With NEVPT2, we obtain for AgCuHgGeS4 (I-4) an energy of Co²⁺'s ⁴T1(F) band of 0.737 eV and an energy of Co²⁺'s ⁴T1(P) band of 2.35 eV.
Calculations on rhombohedral CdInPSe (R3m) with NEVPT2 yield an energy of Co²⁺'s ⁴T1(F) band of 0.724 eV and an energy of Co²⁺'s ⁴T1(P) band of 2.28 eV.